According to PBE0-D3(BJ) on r2SCAN+rVV10 geometries, the reaction Si-H + NH3 → Si-NH2 + H2 of one molecule with one Si-H bond in hydrogenated amorphous Si network (H12Si108) in which 10% of the atoms are H (at one 1.5 Å bond picked for a low transition state, with the attacked Si bonded to H at 1.50, Si at 2.32, Si at 2.36 and Si at 2.37 Å, and the leaving H to 1 Si) (remark: a learned potential made the glass) has a calculated gap of the cell at Γ (before the molecule comes) of 2.23 eV, a calculated gap of the cell at Γ (with the molecule beside it, before it reacts) of 2.23 eV and a calculated gap of the cell at Γ (in the product) of 2.24 eV.